Calculated properties

The (100) surface of TaNbMo2 (space group Cmm2) (9.5 Å film) was studied in PBEsol, where its work function equals 3.89 eV.
The point defect Ge_N in La5NO2S4 (space group #2) (substituted fraction x = 1/4) was studied in HISS, where its theoretical largest gap near EF equals 1.043 eV, its theoretical HOMO-LUMO gap equals 0.950 eV, its total spin magnetic moment of the cell equals 1 Bohr magnetons and its largest atomic spin magnetic moment equals 0.388 Bohr magnetons.
lead tin sulfide (Pb4SnS5) (space group #87) was studied in PBEsol, where its bulk elastic modulus equals 60 GPa.
A neutral Y-on-Zn antisite in Y3ZnGa2 (space group P-3m1) (36-atom cell) was studied in r²SCAN+rVV10, where its mean density of states in a window of roughly ±0.4 eV centred on EF equals 0.654 states/eV per atom.
Within AM05, Pd2AsSe (001) (space group #14) (14.2 Å thick film) is found to have a theoretical band gap of 0.00 eV.
The point defect V_Te^{0} in francium rubidium telluride (FrRb3Te2) (space group #115) (periodic cell with 24 atoms) was studied in HSE06, where its theoretical largest gap near EF equals 1.388 eV and its theoretical HOMO-LUMO gap equals 0.772 eV.
A (010) film of Nb3Mo2Ru (about 14 Å thick ({110} on the underlying cubic axes), with Pt for the outermost Ru) was studied in HSE06, where its theoretical band gap equals 0.00 eV.
The point defect Hf_Co^{0} in Co2HfCSi (space group #63) (periodic cell with 30 atoms) was studied in r2SCAN, where its mean density of states in a window of roughly ±0.4 eV centred on EF equals 0.595 states/eV per atom.
The point defect v_V^{0} in V-Pd-Cu compound V2PdCu (space group #123) (relative to the pure elements, supercell of 32 atoms) was studied in PBEsol, where its E_f equals 1.74 eV.
Within HSE06, B19 VPt (001) (9.5 Å thick film) is found to have a work function of 4.91 eV.
Fe substituting for V in Nb4VC2N3 (space group P3m1) (1 in 4) was studied in r2SCAN, where its cell parameter a equals 2.952 Å, its lattice constant c equals 14.08 Å, its doped-site bond distance d_avg, averaged over the 6 nearest neighbours equals 2.147 Å and its relative change in mean atomic volume equals -0.494 %.
Within SevenNet-0 (machine-learned potential), Rb2NaYCl6 (space group Fm-3m) is found to have a Hill-averaged shear modulus GH of 8.61 GPa, an E_Hill of 22.37 GPa, a C11 of 35.31 GPa, a C12 of 10.14 GPa, a C44 of 6.65 GPa and a Hill-averaged Poisson ratio of 0.299.
Within r²SCAN+rVV10, the (100) surface of W4Mn (space group I4/m) (10.3 Å film) is found to have a work function of 4.25 eV.
Within BLYP, the point defect V_N^{0} (site 2 of 4) in zirconium nitride (Zr8N7) (space group #12) (30-atom supercell, Zr-rich conditions) (remark: doubtful: it includes the strain energy of another functional's geometry) is found to have an E_f of -0.10 eV.
The point defect V_Ba^{0} (site 2 of 2) in barium indium tungsten oxide (Ba3In2WO9) (space group #164) (relative to the pure elements, supercell of 45 atoms) was studied in PBEsol, where its E_f equals 8.13 eV.
A two-dimensional structure of Zr2Sn3S3Se7 (space group #8) (2-layer) was studied in rVV10, where its mean density of states in a window of roughly ±0.2 eV centred on EF equals 0.203 states/eV per atom.